crystal & space group & case & theory & electron affinity [eV] \\
\hline
Li2SrGeS4 & I-42m & (100) surface, ending in 2 S over Li2SrGe, from the bulk band edges & r2SCAN & 4.21 \\
Ag$_{3}$SbS$_{4}$ & Pmn2$_{1}$, no. 31 & (010) surface, top layer 2 S, then 2 Ag, from the bulk band edges & HSE06 & 5.02 \\
BaSbSe$_{2}$F & P$\bar{1}$, no. 2 & (011) surface, top layer Ba, then Se, from the bulk band edges & r²SCAN+rVV10 & 3.54 \\
Hf2Pd2InBi & I-42d & (101) surface, ending in HfBi over Pd and HfIn, from the bulk band edges & r2SCAN & 3.71 \\
B$_{2}$O$_{3}$-I & - & (10$\bar{1}$0) surface, top layer BO (out of BO$_{2}$), then BO, O, O, BO, B, BO$_{2}$ and O, from the bulk band edges & r2SCAN & 1.70 \\
BaGa$_{2}$SiS$_{6}$ & P1, no. 1 & (010) surface, top layer S, then Ga, from the bulk band edges & HSE06 & 3.87 \\
Sr3AlSb3 & Cmce & (100) surface, ending in 2 Sr over 2 Sb, from the bulk band edges & r²SCAN+rVV10 & 2.96 \\
SrMg$_{2}$N$_{2}$ & P$\bar{3}$m1, no. 164 & (10$\bar{1}$0) surface, top layer a half layer of Sr, then MgN, from the bulk band edges & HSE06 & -0.45 \\
Cs2CrO4 & Pnma & (101) surface, ending in O over O, from the bulk band edges & HSE06 & 2.69 \\
KSb$_{2}$(PO$_{4}$)(SO$_{4}$)$_{2}$ & P$\bar{1}$, no. 2 & (001) surface, top layer O, then S, 2 O, O and K, from the bulk band edges & HSE06 & 3.61 \\
CuGa$_{2}$AsTe$_{2}$ & I$\bar{4}$m2, no. 119 & (100) surface, top layer CuGa$_{2}$AsTe$_{2}$, then CuGa$_{2}$AsTe$_{2}$, from the bulk band edges & HSE06 & 3.97 \\
Ag$_{5}$Hg$_{4}$P$_{8}$Cl$_{5}$ & C2/m, no. 12 & (001) surface, top layer a half layer of Ag, then 2 Cl, from the bulk band edges & r2SCAN & 4.90 \\